Calculated properties

Crystal & Space group & System & Theory & Remark & Calculated VBM–CBM gap [eV] & expt. \\
\hline
NaAgTa$_2$N$_4$ & C2, No. 5 & C2 ordering & GW (G₀W₀@r2SCAN) & - & 2.62 & - \\
TaNiGe & Pnma, No. 62 & - & PBEsol & - & 0.00 & - \\
C$_2$H$_4$Sb$_4$ & Cc, No. 9 & pressurized to 1.5 GPa & HSE06+D3(BJ) & - & 0.27 & - \\
Pd$_2$AlSn & P2$_1$/c, No. 14 & -0.8% axial strain in the [001] direction & PBEsol & - & 0.00 & - \\
HfZr$_3$Se$_{12}$ & Cm, No. 8 & +1.5% axial strain in the [010] direction & r2SCAN+D3(BJ) & - & 0.71 & - \\
As$_2$SSe$_2$ & R$\bar{3}$m, No. 166 & - & rev-vdW-DF2 & - & 0.34 & As2SSe2 (amorphous): optical gap 1.94 eV \\
15R-SiC & R3m & +1.6% uniaxial strain along [1-100], other dimensions held & OFR2 & - & 1.89 & unstrained SiC (15R, R3m): band gap 3.0 eV (indirect) \\
RaSrSTe & P2/m, No. 10 & Pm configuration, 67% heteroatomic pairs & HSE06 & - & 2.56 & - \\
LiSe$_2$ & Pa$\bar{3}$, No. 205 & - & LDA & - & 0.00 & - \\
C18H4Cl4N4S4 & P-1 & at 2 GPa & HSE06+D3 & - & 1.80 & - \\
Fe$_4$Mn$_8$In$_3$Ga & Pm$\bar{3}$m, No. 221 & - & r2SCAN & - & 0.00 & - \\
Sn2SSeTe2 & C2 & C2 order with 50% unlike pairs & HSE06 & - & 1.11 & - \\
C$_5$H$_{10}$CdN$_4$O$_4$S$_2$ & P2$_1$2$_1$2$_1$, No. 19 & pressurized to 4 GPa & r2SCAN+D4 & - & 4.24 & - \\
Zn$_2$HgS$_2$Te & I$\bar{4}$m2, No. 119 & - & r2SCAN & - & 0.84 & - \\
Ba$_3$MgRh$_2$O$_8$ & P$\bar{3}$m1, No. 164 & - & HSE06 & - & 0.00 & - \\
RbYbSe2 & R-3m & - & HSE06 & doubtful: two programs disagree under PBEsol; 4f levels left out & 2.85 & - \\
C$_7$H$_9$NO$_2$S & P1, No. 1 & - & HSE06+D3 & - & 5.20 & - \\
CaPd$_4$O$_8$ & R$\bar{3}$m, No. 166 & - & PBEsol & - & 0.00 & - \\
GeSe$_2$ & P6$_3$/mmc, No. 194 & - & rev-vdW-DF2 & - & 0.00 & GeSe2 (amorphous): optical gap 2.24 eV (298 K, approximate) \\
WMoS3Se & - & sheet, +2% uniaxial strain in its plane, at right angles to a shortest lattice vector, other dimensions held & r2SCAN & - & 1.46 & - \\
SnGe4SiN8 & Pm & - & r2SCAN & - & 2.38 & - \\
Ca$_3$Ag$_2$Ga & P4/mmm, No. 123 & - & HISS & - & 0.00 & - \\
Ti$_5$MoSi$_2$ & P$\bar{4}$m2, No. 115 & - & PBEsol & - & 0.00 & - \\
LaY3Ag2 & P4/mmm & +1.2% uniaxial strain along [110] & BEEF-vdW & - & 0.00 & - \\
KTiF2Cl2 & P4/mmm & - & HSE06 & - & 0.00 & - \\
CMn2 & P-3m1, trigonal & - & r2SCAN+SOC & - & 0.00 & - \\
SrAg2SnS3Se & P1 & - & evGW0@r2SCAN & - & 1.09 & - \\
L12 AuCu$_3$ & - & sheared by +2.4% between the [001] and [110] axes & PBEsol & - & 0.00 & unstrained AuCu3 (Pm-3m): band gap 0 eV (a metal, no gap) \\
Hg4GeSTe4 & I4mm & - & HSE12 & - & 0.00 & - \\
Sr$_6$AsP$_2$At$_3$ & C2/m, No. 12 & +2% axial strain in the [100] direction & r2SCANh & - & 2.43 & - \\
ZrNI & - & two-dimensional (2D) nanosheet & HSE06 & - & 2.86 & - \\
HfZrTaNbSn$_2$ & Ama2, No. 40 & - & r2SCAN+SOC & - & 0.00 & - \\